Calculations on polar orthorhombic (Pca21) Hf0.25Zr0.75O2 with Si on 3.12% of the cation sites (stress-free, one quasi-random Zr24Hf7SiO64 cell, uniform polarization reversal with oxygen crossing the cation planes, through Pbcm) with r²SCAN (remark: not checked against measurements) yield a switching barrier of 161.6 meV per formula unit, an energy of the reversed state relative to the start, with the dopants left in place of -0.6 meV per formula unit and a spontaneous polarization (half the charge switched along c) of 74.5 μC/cm².
With r²SCAN, we obtain for Hf<sub>0.5</sub>Zr<sub>0.5</sub>O<sub>2</sub> (polar orthorhombic Pca2₁) doped with Er on 6.25% of the cation sublattice and charge-balanced by vacancies on 1.56% of O sites (0% biaxially strained (001) film, disorder represented by a single Hf<sub>15</sub>Zr<sub>15</sub>Er<sub>2</sub>O<sub>63</sub> SQS, concerted polarization flip along the tetragonal pathway) (remark: not checked against measurements) a switching barrier of 50.0 meV per formula unit, an energy of the reversed state relative to the start, with the dopants left in place of 14.5 meV per formula unit and a spontaneous polarization (half the charge switched along c) of 47.2 μC/cm².
Calculations on polar orthorhombic (Pca21) HfO2 with Sc on 6.25% of the cation sites and H on 3.12% of the anion sites (stress-free, one quasi-random Hf30Sc2O62H2 cell, lowest unconstrained path found for polarization reversal in 32 formula units) with HSE06 on r2SCAN+rVV10 geometries (remark: not checked against measurements) yield a switching barrier of 59.6 meV per formula unit.
With GGA-PBEsol, we obtain for AlN (wurtzite), Ga content 12.5% and Lu content 12.5% of cation sites (fully relaxed, one Al<sub>36</sub>Ga<sub>6</sub>Lu<sub>6</sub>N<sub>48</sub> SQS, uniform switching through the layered hexagonal (P6_3/mmc) structure) (remark: not checked against measurements) a switching barrier of 193.3 meV per formula unit, an energy of the reversed state relative to the start, with the dopants left in place of -1.2 meV per formula unit and a spontaneous polarization (half the charge switched along c) of 125.7 μC/cm².
With GGA-PBEsol, we obtain for wz-GaN with a cation-site In concentration of 8.33% ((0001) layer, +1% biaxial strain, one quasi-random Ga<sub>44</sub>In<sub>4</sub>N<sub>48</sub> structure, lowest polarization-inversion path found with no constraint on the path, 48 formula units) (remark: not checked against measurements) a switching barrier of 105.6 meV per formula unit.
With r²SCAN, we obtain for Ca- and W-codoped o-HfO<sub>2</sub> (Pca2₁), Ca at 6.25% and W at 6.25% of the cation sublattice (no applied stress, Hf<sub>28</sub>Ca<sub>2</sub>W<sub>2</sub>O<sub>64</sub> quasirandom supercell (one configuration), homogeneous reversal via polar-spacer layer interchange) (remark: not checked against measurements; another path to the same state is lower) a switching barrier of 38.2 meV per formula unit.
Calculations on wz-GaN with a cation-site Cr concentration of 25% (fully relaxed, one Ga<sub>36</sub>Cr<sub>12</sub>N<sub>48</sub> SQS, uniform switching through the layered hexagonal (P6_3/mmc) structure) with GGA-PBEsol (remark: not checked against measurements; a structure has almost no gap, so the k-mesh may be too coarse; an electronic state is unsure) yield a switching barrier of 286.3 meV per formula unit and an energy of the reversed state relative to the start, with the dopants left in place of 1.4 meV per formula unit.
With r²SCAN, we obtain for wz-ZnO with a cation-site Cd concentration of 25% ((0001) film, -2% biaxial strain, Zn<sub>36</sub>Cd<sub>12</sub>O<sub>48</sub> SQS cell, homogeneous polarization switching via the h-BN-like structure) (remark: not checked against measurements) a switching barrier of 298.3 meV per formula unit, an energy of the reversed state relative to the start, with the dopants left in place of 0.9 meV per formula unit and a spontaneous polarization (half the charge switched along c) of 87.6 μC/cm².